Calculated properties

Lu-substituted polar orthorhombic Hf$_{0.5}$Zr$_{0.5}$O$_2$ with Lu on 6.25% of cation sites and 1.56% of the O sites vacant to compensate it, (001) film at 0% biaxial strain, one quasi-random Hf15Zr15Lu2O63 cell; r²SCAN+rVV10; average polar distortion amplitude per anion, measured from the fluorite positions: 0.272 Å